- amorphous Al2O3 with 7.2×10¹⁴ OH/cm², tricarbonyl(trimethylenemethane)ruthenium adsorbed on a full inhibitor layer of acetic acid (bound by AcOH + OH* → C2H3O2* + H2O; 5.4 per nm²), less one molecule per cell,, at a gas pressure of 10 Pa, in a 1.11 nm² simulation cell: transition-state theory on ωB97M-V//r2SCAN+rVV10 (remark: not checked against measurements; one patch of a glass that a learned potential made; the reference layer relaxed to a lower form; the slab has a lower form; with estimated vibrations) log10 of the fractional coverage of physisorbed or chemisorbed intact molecules in equilibrium with the gas at 250 °C, not counting reactions -8.3
- Ni substituting for one Rh atom in the first layer of the Rh(110) surface: BEEF-vdW on rescaled rev-vdW-DF2 geometries (remark: the same calculation in rev-vdW-DF2 missed its lab check on pure metals) substitution energy relative to bulk Rh and ferromagnetic bulk Ni -0.07 eV, energy change on moving the impurity to this site from an equivalent site 5.2 Å below the surface -0.21 eV
- bare tetragonal SrTiO3(001), TiO2-ended, etch step *Ti + *OH + HCl(g) → *Ti-Cl + H2O(g) (HCl turning OH into H2O, with its Cl going to Ti; once the site has reacted with 1 HCl), 1.21 nm² cell: transition-state theory on r2SCAN+rVV10 (remark: not checked against measurements; a barrierless path may exist; the barrier may be largely the molecule's release from another site; the products lie above the transition state) log10 of the rate constant (s⁻¹) from the adsorbed state at 25 °C 5.7, log10 of the rate constant (s⁻¹) from the adsorbed state at 250 °C 8.9, log10 of the rate constant (s⁻¹) from the adsorbed state at 600 °C 10.6
- amorphous InGaZnO4 generated with a cooling rate of 3 K/ps, In atom (neighbours O at 2.10, 2.15, 2.23, 2.32 and 2.50 Å; H at 1.77 Å; nearest metal Zn at 2.78 Å; 1.77 Å from the defect) at an O vacancy holding one H (charge -1; as H on metal; the missing O was bonded to 2 In and 1 Ga; nearest metals Ga at 1.7 Å, In at 1.8 Å, In at 2.2 Å, Ga at 3.3 Å and Zn at 3.5 Å): HSE06 ΔSCF on r2SCAN geometries (remark: not checked against measurements; a learned potential made the glass; it may ionize in a larger cell; metals trap two of the electrons, and in HSE06 such forms are almost never as stable as charge +1; without the cell's charged background, about 0.2 eV higher per unit of positive charge) XPS chemical shift ΔEb of the In 3d level relative to its mean in the defect-free film -0.33 eV
- fluorinated In2O3(111) surface of the bixbyite phase at a F coverage of 3.4 nm⁻², reaction In* + F* + SiBr4(g) → InBr* + SiFBr3(g) at a top In atom (originally bonded to 3 O and 3 F), periodic surface cell, 1.78 nm² in area: rev-vdW-DF2//r2SCAN+rVV10 (remark: not checked against measurements) energy of reaction for ligand uptake -1.02 eV
- dissociative electron attachment to gas-phase B2Br4 yielding BBr2BBr⁻ + Br, parent molecule: diboron tetrabromide: ωB97M-V//ωB97X-D3(BJ) (remark: not checked against measurements; a ground state's spin is unsure) 0 K thermochemical threshold energy 2.07 eV
- SiGe:Sb (F-43m, N_Sb = 8.7×10²⁰ cm⁻³, 3.7% of Ge sites), chemically ordered alloy, periodic neutral impurities, r2SCAN lattice of the undoped host, spin-orbit coupling neglected: DFT (r2SCAN) (remark: not checked against measurements) electron–dopant coupling strength (RMS matrix element × cell volume, Δk = 1.07 Å⁻¹, 0.12 eV from the CB edge) 20 eV Å³
- amorphous In-Ga-Zn oxide (In:Ga:Zn = 2:1:2), O atom (bonded to 1 In, 1 Ga and 1 Zn; to 1 In, 1 Ga and 2 Zn without the defect; 3.30 Å from the defect) at interstitial H (charge +1; as a hydroxyl; nearest metals In at 2.5 Å, Ga at 2.7 Å, In at 2.7 Å, In at 2.9 Å and Ga at 2.9 Å): HSE06 on r2SCAN geometries (remark: such values missed their lab check; a learned potential made the glass) nuclear quadrupole coupling constant C_Q of ¹⁷O 5.07 MHz
- the first transition state in the aqueous oxidation of the Si-Si bond of Si(SiH3)F2-SiH3 (a cluster model of silicon) by H2O2 with HCl, 3 further explicit waters, etchant at 1 mol/L, its parts already together, multistep oxidation; at this point: Si-O forms and H transfer: B3LYP-D4/C-PCM internuclear distance of the scissile Si–Si bond to the leaving group 2.360 Å, magnitude of the imaginary frequency ν‡ 377 cm^-1, length of the forming Si–O bond 1.939 Å, angle θ between the incipient bond and the bond to the leaving group (LG) 87 degrees
- 4H-SiC (space group P63mc), P on Si's site next to a vacancy of C, in its lowest form at each charge: DD-r2SCAN (remark: its two charges lie on unlike sites or axes; not checked against measurements) acceptor ionization energy (-/0) 2.69 eV, pressure coefficient of the (0/-1) transition level relative to the valence band maximum 0 meV/GPa, linear pressure coefficient of E_CBM − ε(0/-1) 3 meV/GPa
- Si(100)-(2×1), with one H on each dimer atom, then modified (H replaced by Br: 5.1 per nm²), recoil ejection of Br from the surface, kick along the outward normal to the Br atom, which has 1 Br-Si bond to the surface and is outermost, 1.18 nm² cell at 0 K: RPBE on r2SCAN geometries (remark: the same calculation in r2SCAN missed its lab check on differences between elements' cohesive energies) neutral Br removal energy at frozen geometry 3.19 eV
- homogeneous gas reaction in which InF3 and Al(CH3)2Cl swap ligands to yield InClF2 and Al(CH3)2F: r2SCAN-D4//ωB97X-D3(BJ) (remark: not checked against measurements) molar reaction enthalpy ΔrH at T = 298 K -82.0 kJ mol⁻¹